DFT results

r²SCAN run on Ba2SeO5 in I4mm finished: frequency of the strongest IR mode = 483 cm⁻¹, I_IR of the strongest band = 1378 km/mol, sum of infrared (IR) band intensities = 3580 km/mol, highest LO frequency of the IR-active modes = 830 cm⁻¹
r²SCAN run on AuAlS2 in R-3m, at 300 K finished: median MFP of heat-carrying phonons = 62 nm, v_median of heat-carrying phonons = 3.3 km/s, median lifetime of the phonons responsible for heat conduction = 17 ps
r2SCAN+rVV10 run on orthorhombic silicon diarsenide finished: average phonon frequency of the Si atoms = 340 cm⁻¹, average phonon frequency of the As atoms = 167 cm⁻¹
r2SCAN + SOC run on monoclinic SrVO2(PO4) in P21/c, negative charge carriers (e⁻) (remark: The electrons are so heavy that they may hop rather than move in bands, which the calculation assumes) finished: thermoelectric power (TEP) at 600 K with doping of 1e+18 per cubic centimetre = -780 uV/K, thermoelectric power (TEP) at 600 K with doping of 1e+19 per cubic centimetre = -582 uV/K, thermoelectric power (TEP) at 600 K with doping of 1e+20 per cubic centimetre = -383 uV/K, thermoelectric power (TEP) at 600 K with doping of 1e+21 per cubic centimetre = -183 uV/K
r²SCAN run on half-Heusler ZrCoSb (remark: signs depend on the cell's orientation) finished: piezoelectric modulus d14 = -5.7 pC/N
r²SCAN run on α-tin(II) selenide in Pnma finished: Fröhlich binding energy for holes = 11 meV, binding energy E_b of the Frohlich electron polaron = 9 meV
r2SCAN + SOC run on monoclinic IrBiP in P21/c (remark: The undoped crystal's own electrons and holes change the coefficient by 10 μV/K or more up to 10¹⁸ per cm³ at 300 K, up to 10¹⁹ at 600 K and up to 10²⁰ at 900 K, and the second set's often at heavier doping and lower temperature too. Those values, of which some even have their sign reversed, hang on the gap, and on giving electrons and holes the same relaxation time. r2SCAN usually makes a gap too narrow. HSE06 gives these bands a gap of 0.44 eV) finished: Seebeck coeff. (intrinsic, 3rd most conductive direction, 300 K) = 27 uV/K, Seebeck coeff. (intrinsic, 3rd most conductive direction, 600 K) = 40 uV/K, Seebeck coeff. (intrinsic, 3rd most conductive direction, 900 K) = 12 uV/K
r²SCAN run on orthorhombic Ba3AgF7 in Cmcm (remark: has imaginary modes) finished: lowest phonon frequency ω_min (imaginary shown as negative) = -49 cm⁻¹, highest phonon frequency ω_max = 372 cm⁻¹, highest LO phonon frequency at Γ = 372 cm⁻¹
r²SCAN run on cubic Sr2CaMoO6 in Fm-3m (remark: has imaginary modes; without LO-TO splitting) finished: highest-frequency Γ mode without LO–TO splitting = 858 cm⁻¹
HSE06 + SOC run on trigonal Zn5Te4Se in P3m1, negative charge carriers (e⁻) finished: thermoelectric power (TEP) at 900 K with doping of 1e+18 per cubic centimetre = -408 uV/K, thermoelectric power (TEP) at 900 K with doping of 1e+19 per cubic centimetre = -212 uV/K, thermoelectric power (TEP) at 900 K with doping of 1e+20 per cubic centimetre = -60 uV/K
r²SCAN run on double perovskite LiPr2OsO6, temperature: 300 K finished: phonon frequency below which 50% of the heat is carried = 51 cm⁻¹, phonon frequency below which 90% of the heat is carried = 125 cm⁻¹
r2SCAN + SOC run on rhombohedral SiAsTe3 in R-3 (remark: The undoped crystal's own electrons and holes change the coefficient by 10 μV/K or more up to 10¹⁸ per cm³ at 600 K and up to 10¹⁹ at 900 K, and the second set's often at heavier doping and lower temperature too. Those values hang on the gap, and on giving electrons and holes the same relaxation time. r2SCAN usually makes a gap too narrow. HSE06 gives these bands a gap of 0.89 eV) finished: ratio of electrical conductivity to relaxation time at 600 K without doping = 0.011 ×10¹⁸ per Ω m s, ratio of electrical conductivity to relaxation time at 900 K without doping = 0.18 ×10¹⁸ per Ω m s